Simulation summary

According to ωB97M-V/SMD//B3LYP-D4, the intermediate in the aqueous oxidation of the Si-Ge bond of Si(OH)3-GeH3 (a cluster model of SiGe) by H2SO5 (3 further explicit waters, etchant at 1 mol/L, its parts already together, multistep oxidation; at this point: adduct) has a Si–Ge(leaving group) Wiberg bond index of 0.86, an IAO charge on the central Si atom of 1.53 e and a net atomic charge of the leaving Ge from IAO population analysis of 0.14 e.